Calculated properties

compound	space group	case	functional	remark	result
(001)Ge/HfO2 structure	-	Ge atom (bonded to 4 Ge at 2.45 to 2.46 Å; 7.6 Å into the Ge from the interface) in a stack	r2SCAN ΔSCF on HSE06 geometries	atoms' shifts narrowly missed their lab check; one small model of the interface	germanium 2p binding energy minus its average over the interior of the Ge layer 0.00 eV
rutile germania	P42/mnm, no. 136	N replacing O (N_{O}), charge -1, no free-carrier scattering, 1e20 defects/cm³	r2SCAN + T-matrix and Boltzmann transport	this method missed its lab check on dopants that give free carriers	average phonon-defect scattering rate at 1.5 THz due to the mass difference only 0.00011 ns⁻¹; average phonon-defect scattering rate at 2 THz due to the mass difference only 0.00034 ns⁻¹; average phonon-defect scattering rate at 3 THz due to the mass difference only 0.0016 ns⁻¹; average phonon-defect scattering rate at 4 THz due to the mass difference only 0.0044 ns⁻¹; average phonon-defect scattering rate at 6 THz due to the mass difference only 0.034 ns⁻¹; average phonon-defect scattering rate at 8 THz due to the mass difference only 0.23 ns⁻¹
Al substituting for Si at the (211) twin boundary in C11b MoSi2	-	substituting on the most compressed Si site, one solute atom per 0.85 nm²	r²SCAN	not checked against measurements	segregation energy E_seg (zero: solute substituting in bulk MoSi2, negative: bound) 0.23 eV
SiOCN (amorphous, 11 at% H, model formula Si40O40N18C10H14)	-	reaction Si-O + HF → Si-F + H-O of one molecule with one Si-O bond, at one 1.65 Å bond picked for a low transition state, with the attacked Si bonded to 1 O, 2 N and 1 C, and the leaving O to 2 Si at an angle of 121° to the bond, with the molecule beside it, before it reacts	r2SCAN+rVV10	the glass is a bond-switching model	d(Si–O) between the attacked and leaving atoms 1.65 Å; Si–F_mol distance at the attacked Si 3.53 Å; separation of the migrating hydrogen from the molecule-derived fluorine 0.96 Å; distance between the leaving O and the transferred H 3.37 Å
wurtzite gallium(III) nitride	-	vacancy-B pair (V_{Ga}–B_{Ga}), net spin 3 μB at charge 0 and 2 μB at charge -1, in a metastable form at charge -1	HSE	the spin is unsure; such energies were too low in their lab check	Eem^vert (e⁻ capture, initial q = 0) 1.27 eV; vertical photoionisation energy for electron release from charge state -1 2.24 eV; vertical emission energy for radiative capture of a hole by the defect in charge state -1 0.97 eV; vertical absorption energy for exciting a valence band electron to the defect at charge 0 1.94 eV
aqueous cleavage of the Si-O bond of Si(CH3)3-OSi(CH3)2(OSi(CH3)3) by OH⁻	-	3 further explicit waters, etchant at 1 mol/L, associative path	ωB97M-V/SMD//B3LYP-D4	this method missed its lab check	ΔG‡ component at 25 °C from the electronic energy in vacuum -59.2 kJ mol⁻¹; continuum solvation contribution to the Gibbs energy of activation at 25 °C 68.8 kJ mol⁻¹; zero-point energy contribution to the Gibbs free energy of activation at 25 °C 15.0 kJ mol⁻¹; thermal enthalpy contribution to ΔG‡ at 25 °C -3.0 kJ mol⁻¹; entropic component of the activation free energy (−TΔS, 25 °C) 62.0 kJ mol⁻¹
TiSi2 (titanium disilicide)	Fddd, no. 70	one F atom captured by the Si monovacancy, F next to 2 Ti and 1 Si, including the vacancy's formation, F taken from F2 gas, removed Si referred to the pure element	RPBE on rescaled r2SCAN geometries	not checked against measurements	E_sol (no ZPE) -0.21 eV; solution energy with zero-point vibrational energy (ZPVE) evaluated at the r2SCAN level -0.19 eV
InGaZnO4 in the amorphous phase	-	Ga atom (with a share of the trapped electrons; neighbours O at 1.89, 1.90 and 1.99 Å; nearest metal Zn at 2.58 Å; 1.32 Å from the defect) at an O vacancy (charge 0; the missing O was bonded to 2 Ga and 1 Zn; nearest metals Ga at 1.3 Å, Zn at 1.9 Å, Ga at 2.5 Å, Ga at 3.1 Å and Zn at 3.4 Å)	r2SCAN ΔSCF	not checked against measurements; a learned potential made the glass	Ga 2p chemical shift in binding energy, referenced to the average of all Ga sites in the defect-free film -0.87 eV
Ca5Cu2Cd intermetallic	I4/mcm, no. 140	r2SCAN structure	HSE	-	⟨vF⟩ 5.40 ×10⁵ m/s
sinoite (disilicon dinitride oxide)	-	H-vacancy pair (H_{i}–V_{O}), charge -2, spin 1/2, about C1 symmetry, nucleus: Si with 1 H at 1.56 Å, 3 N at 1.89 to 2.03 Å and 1 Si at 2.29 Å, with the most spin	r2SCAN on HSE06 geometries	-	∫(ρ↑ − ρ↓) dV over the atom's Voronoi cell 0.316 electrons
NiSi2	Fm-3m	-	optB88-vdW//rev-vdW-DF2	not checked against measurements	ΔGf(200 °C), harmonic approximation -0.249 eV atom⁻¹; ΔGf(300 °C), harmonic approximation -0.250 eV atom⁻¹; ΔGf(400 °C), harmonic approximation -0.251 eV atom⁻¹
loss of one H atom from adsorbed AlH2Cl to the surface, forming AlHCl* and H*, on Al-terminated Al3Ti(110)	-	-	rev-vdW-DF2	this method puts whole depositions too far uphill	energy of reaction with all species adsorbed separately 0.04 eV
unsupported (101) nanosheet comprising 8 cationic layers of orthorhombic Pca21-Hf0.5Zr0.5O2	-	polar axis c, Hf and Zr in alternate planes, at -3% biaxial strain, with 1 × (OH⁻ added on the positive face and H⁺ added on the negative face) per 35 Å² cell	r2SCAN+rVV10	not checked against measurements	mean nearest-neighbor cation–anion distance in cation layer 1 from the polarization's positive face 2.060 Å; mean nearest-neighbor cation–anion distance in cation layer 2 from the polarization's positive face 2.149 Å; mean nearest-neighbor cation–anion distance in cation layer 3 from the polarization's positive face 2.130 Å; mean nearest-neighbor cation–anion distance in cation layer 4 from the polarization's positive face 2.119 Å; mean nearest-neighbor cation–anion distance in cation layer 5 from the polarization's positive face 2.118 Å; mean nearest-neighbor cation–anion distance in cation layer 6 from the polarization's positive face 2.118 Å
CaMgSi2O6 glass	-	reaction Si-O + H2O → Si-OH + H-O of one molecule with one Si-O bond, at one 1.68 Å bond picked as typical, with the attacked Si bonded to 4 O, and the leaving O to 2 Si and 1 Ca at angles of 89° and 124° to the bond	rev-vdW-DF2 on r2SCAN+rVV10 geometries	barely checked against measurements; a learned potential made the glass; other bonds change too; probably about 0.2 eV too low, to judge by coupled cluster on molecules; the search is unsure in glasses with a metal; includes the molecule's move from another atom, where it may react more easily	ΔE‡ relative to the molecule's lowest minimum beside the bond 0.75 eV
the reaction ScCl2* → ScCl* + Cl* on Sc/Si-terminated ScSi(010) (axes c < a < b)	-	-	r2SCAN+rVV10//rev-vdW-DF2	the same calculation in rev-vdW-DF2 missed its lab check; the program warned about an electronic state; no saddle was found on the path	barrier along the proposed path, relative to the adsorbed reactant 0.99 eV
(100) 180° domain wall in orthorhombic Pca21 ZrO2	-	with the tetragonal pattern kept and the polar layers shifted by half a cell, strained across the polar axis by -1.5% along a and 0% along b	HSE06 on r2SCAN+rVV10 geometries	not checked against measurements	domain wall formation energy (DWE) 339.2 mJ/m²
the aqueous equilibrium [Cu(H2O)6]²⁺ + C2H3O2⁻ ⇌ [Cu(C2H3O2)(H2O)5]⁺ + H2O	-	ligand, in any protonation state: acetate	ωB97M-V/SMD//B3LYP-D4 with 12 explicit outer waters	this method missed its lab check; the method's mean absolute error on like measurements is 1.8 log units	log K for binding at 25 °C 2.7; standard molar Gibbs energy of reaction at 25 °C -15.5 kJ mol⁻¹
β-Ga2O3	C2/m	C on O's site next to N on O's site, charge +1, on the O site with 3 Ga at 1.84 to 1.94 Å, atom: Ga with 3 O at 1.82 to 1.88 Å and 1 C at 1.96 Å, 2.0 Å from the defect	HSE06 ΔSCF on r2SCAN geometries	such values missed their lab check, which had only other elements	Ga 2p core-level shift relative to the same site in the perfect crystal -0.14 eV; Ga 2p binding energy minus its site-averaged value in the defect-free lattice -0.09 eV
the aqueous cleavage of the Y-O bond of Y(OH)2(H2O)-OY(OH)2(H2O) (a cluster model of Y2O3) by HCl	-	3 further explicit waters, etchant at 1 mol/L, its parts already together, a path on which the metal first binds the new group	LC-ωPBE-D3(BJ)/SMD//B3LYP-D4	this method missed its lab check; the change with temperature is unreliable; the metal has fewer neighbors than in many solids, so may react far more easily than its film; the metal may hold too few waters; ωB97M-V's barriers on metals are below measured ones; forms with a further bridge, which can be much lower, were left out	log10 of the reaction rate per bond in 1/s from the Eyring equation at 80 °C with the preassociated etchant complex at 1 M 5.1
amorphous In-Ga mixed oxide with a molar In-to-Ga ratio of 3:1	-	O atom (bonded to 3 In; to 4 In without the defect; 3.06 Å from the defect) at an O vacancy holding one H (charge -1; as H on metal; the missing O was bonded to 2 In and 1 Ga; nearest metals In at 2.0 Å, In at 2.0 Å, In at 3.4 Å, In at 3.4 Å and In at 3.5 Å)	HSE06 on r2SCAN geometries	such values missed their lab check; a learned potential made the glass; metals trap two of the electrons, and in HSE06 such forms are almost never as stable as charge +1	C_Q(¹⁷O) 4.75 MHz
dissociative ionization of gaseous InF3(C2H4) to InF3⁺ + C2H4 + 2e⁻ by electron impact	-	-	B2GP-PLYP-D3(BJ)//ωB97X-D3(BJ)	not checked against measurements	thermochemical threshold at 0 K 13.95 eV
adsorbate-free Ru(0001)	-	W atom (bonded to 6 C, and to 2 Ru of the surface) of intact adsorbed W(CO)6, coverage 0.99 per nm²	r2SCAN on r2SCAN+rVV10 geometries	at best metastable, as a reacted form is lower	Bader charge on W in the ground state 1.49 e; Bader charge of W with the core hole (hole charge included) 1.14 e; adsorbate's uptake of Bader electrons in response to core ionisation (overstates the charge transfer) 0.99
wurtzite AlN with 8.33% In on the cation sublattice	-	(0001) film at +1% biaxial strain, one quasi-random Al44In4N48 cell, uniform polarization reversal through the layered hexagonal structure	r2SCAN+rVV10	this method missed its lab check; real films switch at far lower fields	forward intrinsic coercive field (maximum-slope estimate from the switching path) 35.7 MV/cm; homogeneous-switching coercive field from the path's steepest slope, backward 35.6 MV/cm
perovskite SrTiO3 with 1 In for Ti and 1 Ta for Ti in 4 formula units	-	lowest arrangement found, stress-free, space group P1, pseudocubic axes a ≤ b ≤ c	LDA	not checked against measurements; the cell is polar, so this may be a frozen ferroelectric's response; omits the quantum motion that keeps real SrTiO3 non-polar; includes local shifts around the defects	ionic polarization calculated from formal charges 6.7 μC/cm2